| Compound | Symmetry | Theory | Atomic volume [A^3/atom] |
|---|---|---|---|
| HoSI | Pmmn | rVV10 | 34 |
| Cu4Ge2S2Te3Se | P1 | PET-OMat-S (machine-learned potential) | 24 |
| Sr₂AlGeP | P2₁/m | DFT (r2SCAN) | 29 |
| NiCo₃Al₂ | P4/mmm | DFT (PBEsol) | 11 |
| Mg6AgAl | I4/mmm | DFT (PBEsol) | 21 |
| Cu₄MnTe₂Se₂ | C2 | DFT (r2SCAN) | 21 |
| V₉Ir | C2/m | PET-OMAD-S (machine-learned potential) | 13 |
| HfZrTa₂Sn₂ | Fmm2 | r2SCAN+D3(BJ)-ATM | 21 |
| Si₂Ge | P4₃2₁2 | DFT (PBEsol) | 19 |
| Ca₂CuSb | I4/mmm | DFT (PBEsol) | 25 |
| FeCu₄Pd₄ | I4/mmm | EAM (force field) | 13 |
| Ni₇Al | I4/mmm | PET-OMat-S (machine-learned potential) | 11 |
| La₃BiS₂ | P3̄m1 | DFT (PBEsol) | 28 |
| Cd₃S₂O | Cc | hybrid DFT (HSE06) | 22 |
| K₂Y₂Si₂SeS₇ | P1 | DFT (PBEsol) | 24 |
| Sr2OSe | Cmcm | hybrid DFT (HSE06) | 26 |
| V₉Te₇Se | P1 | DFT (PBEsol) | 19 |
| Ti₃Pd₃Ge₂Si | P6̄2m | r2SCAN-L | 15 |
| MnFe | P3̄m1 | hybrid DFT (HSE06) | 10 |
| ZnCd₂Te₃ | Cmc2₁ | DFT (PBEsol) | 32 |
| TiNb₅Ge₃ | R3 | MS1 | 18 |
| Rh₃NiAl₄ | P4/mmm | DFT (r2SCAN) | 13 |
| Hf₂CoNi₆ | C2/m | DFT (r2SCAN) | 12 |
| Mg₂YPd₄Al | R3̄m | PET-OMat-S (machine-learned potential) | 17 |